{"compound": "tetragonal AcKSe4", "space_group": "P4/nbm, No. 125", "method": "r2SCAN+rVV10", "principal component of the electric field gradient at the potassium site [×10²¹ V/m²]": -0.34, "K-site field-gradient asymmetry parameter": 0.00, "magnitude of the K quadrupole coupling constant [MHz]": 0.490, "highest K NQR frequency [MHz]": 0.245, "principal component of the electric field gradient at the actinium site [×10²¹ V/m²]": 1.43, "Ac-site field-gradient asymmetry parameter": 0.00}
{"compound": "orthorhombic GeNi8P2", "space_group": "Immm, No. 71", "method": "r²SCAN", "Ni 3d orbital occupancy per atom": 8.9, "EF-referenced center of mass of the occupied Ni 3d partial DOS [eV]": -2.28, "Ge 4s orbital occupancy per atom": 1.4, "EF-referenced center of mass of the occupied Ge 4s partial DOS [eV]": -10.35, "Ge 4p orbital occupancy per atom": 3.2, "EF-referenced center of mass of the occupied Ge 4p partial DOS [eV]": -5.01}
{"compound": "C14H10MnN6O4", "space_group": "Cc", "method": "r2SCAN+rVV10", "hole effective mass at 17° from the a axis [m0]": 49}
{"compound": "monoclinic As2H2KO8Sc", "space_group": "C2/c, No. 15", "method": "r²SCAN", "magnitude of the Sc quadrupole coupling constant [MHz]": 3.12, "highest Sc NQR frequency [MHz]": 0.667, "principal component of the electric field gradient at the hydrogen site [×10²¹ V/m²]": 3.00, "H-site field-gradient asymmetry parameter": 0.15, "magnitude of the H quadrupole coupling constant [MHz]": 0.207, "highest H NQR frequency [MHz]": 0.163}